First-principles data

r2SCANh+D4 predicts that a neutral vacant Cl site (13-fold site) in Ba₃CaF₄Cl₄ (#107) (24-atom simulation cell) has a computed maximum gap around the Fermi energy of 4.736 eV, a computed energy separation between the highest filled and lowest empty states of 1.290 eV, a net spin magnetic moment per cell of 1 μ_B and a largest on-site spin moment of 0.019 μ_B.
HSE06 hybrid DFT predicts that W substituting for Mo in wolframite-type MnMoO₄ (#13) (1 in every 4 substituted) (remark: doubtful) has a computed maximum gap around the Fermi energy of 1.644 eV.